| compound | space group | case | functional | remark | axial part b of the tungsten-183 hyperfine interaction (A∥ = a_iso + 2b) [MHz] |
|---|---|---|---|---|---|
| aluminium nitride | - | tungsten on the aluminum site, charge 0, spin 3/2, about Cs symmetry, nucleus: W with 4 N at 2.00 to 2.18 Å, part of the defect and with the most spin | PBEsol on HSE06 geometries | transition-metal guests' couplings missed their lab check; the ground state is unsure; the orbital term is left out, and may be large; the isotropic part lacks core polarization | 17.9 |
| monoclinic HfO2 | P21/c | Lu on Hf's site next to W on Hf's site, charge 0, spin 1/2, about C1 symmetry, nucleus: W with 7 O at 1.92 to 2.22 Å, part of the defect and with the most spin | PBEsol on HSE06 geometries | transition-metal guests' couplings missed their lab check; the orbital term is left out, and may be large; the isotropic part lacks core polarization | 34.9 |